Crystal & Space group & System & Method & Remark & Result \\
\hline
silicon vacancy (V_Si) near the interface of SiO2 with (001)-oriented Si0.75Ge0.25 coherently strained to silicon & - & at a depth of 4.8 Å in the Si0.75Ge0.25 from interface 2, with 1 Ge + 3 Si as nearest neighbors & hybrid DFT (HSE06) & one site in one model & net spin moment, q = 0 0.00 μ_B; d_min(Si-Ge) across the vacancy, q = 0 2.75 Å \\
Cu2O(100) with 5.6 bridging OH per nm² (a model of copper's native oxide) & - & reaction O-H* + HfI4 → O-HfI3* + HI, 1.43 nm² cell & r2SCAN+rVV10 & not checked against measurements & final-state energy with products adsorbed, relative to reactants at infinite separation -1.19 eV; ΔEr for non-interacting reactants going to non-interacting products -0.94 eV; reaction energy between isolated reactants and isolated products, surface annealed -1.15 eV; E_des of the gaseous product 0.25 eV \\
free pair of neutral nickel and tantalum atoms & - & spin treatment: unrestricted, state: lowest found & scalar-relativistic LDA & unlike r2SCAN's & difference between the numbers of majority- and minority-spin electrons at 0.4 Å 1; difference between the numbers of majority- and minority-spin electrons at 0.45 Å 1; difference between the numbers of majority- and minority-spin electrons at 0.7 Å 3 \\
non-crystalline In–Ga–Zn oxide with [In]:[Ga]:[Zn] = 2:1:3 & - & O atom (bonded to 4 In; 3.93 Å from the defect) at an O vacancy (charge 0; the missing O was bonded to 1 In, 1 Ga and 2 Zn; nearest metals Ga at 1.7 Å, In at 1.9 Å, Zn at 2.0 Å, Zn at 2.6 Å and Ga at 2.8 Å) & HSE06 on r2SCAN geometries & such values missed their lab check; a learned potential made the glass; it may ionize in a larger cell & ¹⁷O QCC (C_Q) -1.46 MHz \\
gaseous Ta(OEt)4 & - & name: tetraethoxotantalum & binary-encounter-Bethe (BEB) theory on Hartree-Fock orbitals with an ωB97M-V threshold & not checked against measurements; Hartree-Fock's electronic state may differ from DFT's & electron-impact total ionization cross section (TICS) at 8 eV 0.290 Å²; electron-impact total ionization cross section (TICS) at 10 eV 0.594 Å²; electron-impact total ionization cross section (TICS) at 12 eV 0.952 Å²; electron-impact total ionization cross section (TICS) at 15 eV 3.10 Å²; electron-impact total ionization cross section (TICS) at 20 eV 9.26 Å²; electron-impact total ionization cross section (TICS) at 30 eV 19.3 Å² \\
transition state of the gas-phase reaction Ru(EtCp)(dmpd) + C6H5OH → Ru(OC6H5)(dmpd) + EtCpH & - & singlet path; second reactant: a molecular model of a phenolic hydroxyl; surface modeled: an oxidised carbon mask, or a resist; EtCpH: 1-ethylcyclopentadiene, dmpd: 2,4-dimethylpentadienyl & ωB97X-D3(BJ) & - & abs(ν_imag) 1066 cm⁻¹; net Hirshfeld charge on the first reactant moiety 0.18 e \\
gallium-doped tetragonal ZrO2 (space group P42/nmc) with Ga on 6.25% of its cation sites and compensating vacancies on 1.56% of its O sites & - & epitaxially strained to the (001) plane of the polar phase at -2% biaxial strain, in its own lowest-energy orientation, single Zr30Ga2O63 SQS & r2SCAN+rVV10 & - & Ga effective coordination number 4.1; d_mean(Ga), bond length 1.887 Å; Zr effective coordination number 6.7; d_mean(Zr), bond length 2.142 Å; O effective coordination number 3.3; d_mean(O), bond length 2.124 Å \\
freestanding HfO2 membrane with (110) faces and 16 cation layers, derived from the polar oIII polymorph (Pca2_1) & - & without surface passivation, polar axis along [001] & one-shot HSE06 on r2SCAN+rVV10 orbitals and geometries & not checked against measurements; the k-mesh can miss a band edge & ionisation energy (mean of both faces) 6.60 eV; average electron affinity (EA) of the top and bottom surfaces 1.38 eV; computed E_gap (counting any surface states) 5.2 eV \\
indium(III) arsenide & - & point defect Li(i), defect charge +1, concentration 1e20 cm⁻³, carrier-phonon scattering not included & PBEsol (partly with r2SCAN force constants) + T-matrix and Boltzmann transport & the same calculation in r2SCAN missed its lab check on dopants that give free carriers; the defect's scattering is probably a little low; the host's gap nearly or wholly closes in this functional & mean inverse phonon lifetime at 0.5 THz from defect-induced force-constant changes alone 0.029 ns⁻¹; mean inverse phonon lifetime at 1 THz from defect-induced force-constant changes alone 1.3 ns⁻¹; mean inverse phonon lifetime at 1.5 THz from defect-induced force-constant changes alone 33 ns⁻¹; mean inverse phonon lifetime at 2 THz from defect-induced force-constant changes alone 41 ns⁻¹ \\
first intermediate in the aqueous cleavage of the Si-N bond of Si(NH2)3-N(SiH3)2 (a cluster model of silicon nitride) by NH2OH (by its O) & - & 3 further explicit waters, etchant at 1 mol/L, associative path; at this point: adduct & ωB97M-V/SMD//B3LYP-D4 & - & WBI of the Si–N bond to the leaving group 0.64; IAO partial charge of the central Si 1.70 e; partial charge on the leaving nitrogen from intrinsic atomic orbital analysis -1.33 e; Wiberg index of the Si–O bond just formed 0.53 \\
CoSi2 & Fm-3m & free-standing 0.62 nm diameter [110] nanowire, 9 atoms per repeat, as Co3Si6 & RPBE on rescaled r2SCAN geometries & not checked against measurements & excess energy with respect to bulk at 0 K 0.893 eV per atom; excess energy normalized by the nominal surface area at 0 K 1.72 J/m² \\
gas-phase dissociative electron attachment e⁻ + Hdmae → (CH3)2NCH2CH2⁻ + OH & - & parent molecule: 2-dimethylaminoethanol & r2SCAN-D4//ωB97X-D3(BJ) & not checked against measurements & thermochemical threshold at 0 K 3.71 eV \\
magnesia & - & point defect P(O), neutral charge state, 1 unpaired electron, defect concentration 1 × 10²⁰ cm⁻³, T = 300 K, RTA & r2SCAN + T-matrix and Boltzmann transport & this method missed its lab check; leaves out scattering by the defect's spin or reorientation; the change in the bonds probably reaches beyond the atoms calculated & frequency below which phonons carry 50% of the heat 5.9 THz; Λph at 50% cumulative κph 24 nm \\
breaking of the Ge-Sn bond in a cluster model of GeSn, GeH3-SnH3, on reaction with HF2⁻ in the aqueous phase & - & 1 M etchant, +3 explicit H2O, direct reaction, no adduct formed & ωB97M-V/C-PCM//B3LYP-D4 & this method missed its lab check & ΔG of the reactant complex vs. separated reactants (25 °C) 40.0 kJ mol⁻¹; Gibbs energy of the first intermediate relative to the separated reactants (with the bond broken and a new group on the center, 25 °C) 113.0 kJ/mol; Gibbs energy of the 2nd intermediate with respect to the infinitely separated reactants at 25 °C (bond ruptured, new group attached to the centre) 109.5 kJ mol⁻¹; free energy of the H-transfer transition state TS3 relative to the isolated reactants at 25 °C 116.0 kJ mol⁻¹; G(product complex) − G(separated reactants) at 25 °C 48.6 kJ mol⁻¹ \\
the gas-phase reaction Li(NEt2) → LiH + EtN=CHMe & - & - & PBE0-D3(BJ) & not checked against measurements; the saddle lies below the separated products & enthalpy of activation, ΔH‡, at T = 298 K for one step 89.0 kJ mol⁻¹; one-step activation entropy at 298 K and 1 bar 6 J/(mol K) \\
reaction MeCpH* → (MeCp)* + H* on Pt(111) & - & MeCpH: 1-methylcyclopentadiene & RPBE//rev-vdW-DF2 & not checked against measurements & energy of reaction with all species adsorbed separately -0.02 eV \\